Compound; Space group; Case; Method; Remark; Step formation energy per period [meV]; Step formation energy per length [meV/Å]
hexagonal cobalt; No. 194; [0001] step on the (101̄0) surface, unreconstructed, terrace ending in a close pair of planes, one layer high, from the vicinal (6-1-50) surface with terraces 13.5 Å wide, lowest-energy edge termination in PBEsol, whose least coordinated atom is Co with 7 neighbours; r2SCAN+rVV10 on rescaled PBEsol geometries; this method missed its lab check; 496; 123.8
cubic metallic rhodium; No. 225; [11̄0] step on the (110) surface, unreconstructed, one layer high, from the vicinal (7 7 -1) surface with terraces 13.2 Å wide; r2SCAN+rVV10 on rescaled PBEsol geometries; "this method missed its lab check; not converged with the slab's thickness or the k-mesh; run without spin, though a magnetic state lies lower"; 14; 5.2